Calculated properties

According to DFT (r2SCAN), W diffusion along the Σ17 (530)[001] symmetric tilt grain boundary in bcc Mo (remark: this method missed its lab check; may depend on the cell's width) has a migration activation energy Em of interstitial(cy) W parallel to [3-50] of 1.78 eV.